r2SCAN+rVV10 with HSE06 band edges gives MgV$_{2}$O$_{6}$(001) covered by IrO$_{2}$(101) (remark: this method failed a lab check: a barrier's change between two metals on one substrate) an electron barrier of 0.51 eV and a hole barrier of 3.47 eV. r2SCAN with HSE06 band edges predicts that TiGe$_{2}$ on top of CdS(0001) (remark: this method failed a lab check: a barrier's change between two contacts on one III–V crystal; this method failed a lab check: a barrier's change between two nitrides or other such compounds on Si or Ge) has an electron barrier of -0.11 eV and a hole barrier of 2.28 eV. r2SCAN+rVV10 with HSE06 band edges predicts that 1L-Sb$_{2}$Te$_{3}$ in contact with NbS$_{2}$ (remark: this method failed a lab check: a barrier's change between two contacts, against spectra) has an electron barrier of 0.572 eV and a hole barrier of 0.162 eV. r2SCAN with HSE06 band edges predicts that Hf5Sn3 on AlN(0001) (remark: this method failed its lab check) has an electron barrier of 2.33 eV and a hole barrier of 3.28 eV. r2SCAN with HSE06 band edges predicts that NbRh on top of 3C-SiC(001) (remark: this method failed its lab check) has an electron barrier of 0.72 eV and a hole barrier of 1.50 eV. r2SCAN with HSE06 band edges gives HfRh on top of Si(001) (remark: this method failed its lab check) an electron barrier of 0.44 eV and a hole barrier of 0.68 eV. r2SCAN with HSE06 band edges predicts that Nb on top of H-terminated diamond(111) (remark: this method failed its lab check) has an electron barrier of 4.75 eV and a hole barrier of 0.55 eV. r2SCAN with HSE06 band edges gives Pt2Sn3 on CdZnTe2(110) (remark: this method failed its lab check) an electron barrier of 0.77 eV and a hole barrier of 0.70 eV. r2SCAN with HSE06 band edges gives V$_{2}$C on top of ZnO(10$\bar{1}$0) (remark: this method failed its lab check) an electron barrier of -0.20 eV and a hole barrier of 2.70 eV. r2SCAN with HSE06 band edges predicts that HfN on top of CdTe(110) (remark: this method failed a lab check: a barrier's change between two contacts on one III–V crystal; this method failed a lab check: a barrier's change between two nitrides or other such compounds on Si or Ge) has an electron barrier of 0.72 eV and a hole barrier of 0.53 eV. r2SCAN with HSE06 band edges predicts that HfC on top of 3C-SiC(110) (remark: this method failed its lab check) has an electron barrier of 0.15 eV and a hole barrier of 2.07 eV. r2SCAN+rVV10 with HSE06 band edges predicts that 1L-InSe in contact with CuZn(110) (remark: this method failed a lab check: a barrier's change between two contacts, against spectra) has an electron barrier of 0.252 eV and a hole barrier of 2.16 eV. r2SCAN with HSE06 band edges predicts that TiSi on top of Si(111), with Ba segregated at the interface (remark: this method failed its lab check) has an electron barrier of 0.29 eV and a hole barrier of 0.83 eV. r2SCAN with HSE06 band edges predicts that HfRu on top of F-terminated diamond(110) (remark: this method failed its lab check) has an electron barrier of 3.04 eV and a hole barrier of 2.26 eV. r2SCAN+rVV10 with HSE06 band edges predicts that Si(111) covered by WSi$_{2}$(110) (remark: this method failed a lab check: a barrier's change between two metals on one substrate) has an electron barrier of 0.84 eV and a hole barrier of 0.28 eV. When WSi2 on Si is measured, the Schottky barrier for electrons is 0.65 eV (n-type Si, hexagonal WSi2 formed at 450 C, I-V) and the Schottky barrier for holes is 0.43 eV (p-type). r2SCAN with hybrid band edges gives amorphous Hf0.6Nb0.4O2.2 on monolayer MoS2 (remark: a learned potential made the glass; this method failed its lab check) an electron barrier of 1.162 eV and a hole barrier of 2.266 eV. r2SCAN+rVV10 with HSE06 band edges gives BaSrTi$_{2}$O$_{6}$(100) [perovskite (110)] covered by Ta$_{2}$C(01$\bar{1}$1) (remark: this method failed a lab check: a barrier's change between two metals on one substrate) an electron barrier of 0.02 eV and a hole barrier of 3.29 eV. r2SCAN with HSE06 band edges gives Y$_{2}$C on top of AlGaN$_{2}$(10$\bar{1}$0) (remark: this method failed its lab check) an electron barrier of 2.90 eV and a hole barrier of 1.28 eV. r2SCAN with HSE06 band edges predicts that HfRu on top of H-terminated diamond(001) (remark: this method failed its lab check) has an electron barrier of 3.84 eV and a hole barrier of 1.45 eV. r2SCAN+rVV10 with HSE06 band edges predicts that RbN$_{3}$(001) covered by TiB(001) (remark: this method failed a lab check: a barrier's change between two metals on one substrate) has an electron barrier of 2.30 eV and a hole barrier of 3.26 eV. HSE gives substitutional Co on the Ni site at the NiSi(101)/Si(111) interface (1.95×10¹⁴ per cm²) (remark: an idealized interface; the same calculation in r2SCAN failed its lab check) an electron barrier of 0.57 eV and a hole barrier of 0.59 eV. r2SCAN with hybrid band edges gives amorphous Ga0.6Ta0.4O1.9 on Si (remark: a learned potential made the glass; this method failed its lab check) an electron barrier of 0.571 eV and a hole barrier of 4.204 eV. r2SCAN with HSE06 band edges gives Hf$_{2}$Si on top of Si(001), with Ba segregated at the interface (remark: this method failed its lab check) an electron barrier of 0.37 eV and a hole barrier of 0.75 eV. r2SCAN+rVV10 with HSE06 band edges gives LaInO$_{3}$(100) covered by TaSi$_{2}$(10$\bar{1}$0) (remark: this method failed a lab check: a barrier's change between two metals on one substrate) an electron barrier of 0.86 eV and a hole barrier of 3.49 eV.